First-principles data

PBEsol+DMFT gives Cu6ZnO8 [Fm-3m] (-1% uniaxial strain along [111]) a largest lasting moment of a d shell in the paramagnet of 0.389 μB, a largest instantaneous moment of a d shell of 0.882 μB and a mass enhancement of the quasiparticles of 2.868. PBEsol gives Ti₂MgO₄ [Fd3̄m] a density of states within about 0.4 eV of the Fermi level of 0.569 states/eV per atom, a spin polarisation near the Fermi level of 6.75 % and a largest spin moment on one atom of 0.114 μB. PET-OMat-S (machine-learned potential) predicts that Al₉CoRuNb [R3] has a lowest optical phonon at the zone centre (negative if imaginary) of 123.3 cm⁻¹. PBEsol gives URhIn [P-62m] a lattice constant a of 7.120 Å, a lattice constant c of 4.110 Å, a density of 12.58 g/cm³, a mean distance to the nearest neighbour of 2.797 Å, a shortest distance from U to its first shell of neighbours of 2.964 Å and a longest distance from U to its first shell of neighbours of 3.310 Å.